Computed values

Task: estimate the r²SCAN result for CoTi2S4 in P-3m1.
Answer: D_calc 3.85 g/cm3, decomposition energy ΔEd (compound minus competing phases) 62 meV/atom, E_coh 4.98 eV/atom and DOS(EF) 0.39 per eV per atom

Task: estimate the r²SCAN result for trigonal CdAs₂O₆ in P-31m.
Answer: D_calc 5.97 g/cm3, decomposition energy ΔEd (compound minus competing phases) -65 meV/atom and E_coh 4.06 eV/atom

Q: What does r²SCAN give for tetragonal Ga₂CoNb₅ in I4/mcm?
A: The D_calc is 8.41 g/cm3, the decomposition energy ΔEd (compound minus competing phases) is 37 meV/atom, the E_coh is 5.60 eV/atom and the DOS(EF) is 0.61 per eV per atom.

Q: What does r2SCAN+D4 give for orthorhombic BiLi₂SbS₄ in Pmn2₁?
A: The D_calc is 4.35 g/cm3 and the decomposition energy ΔEd (compound minus competing phases) is 11 meV/atom.